DFT results

Within DFT (r2SCAN), an O atom (bonded to 2 In, 1 Ga and 1 Zn; 3.88 Å from the defect) at interstitial H (charge -1; as H on metal; nearest metals Zn at 1.6 Å, Zn at 1.7 Å, Ga at 2.7 Å, Zn at 3.1 Å and In at 3.1 Å) in low-density a-InGaZnO₄ (ρ = 5.24 g/cm³) (remark: not checked against measurements; a learned potential made the glass; usually not the lowest form at this charge; without the cell's charged background, about 0.2 eV higher per unit of positive charge; with the core hole its sign may differ) is found to have an initial-state O 1s binding-energy shift (relative to its element's mean in the defect-free film) of 0.07 eV and an initial-state O 1s binding-energy shift (relative to the same atom without the defect) of -0.02 eV.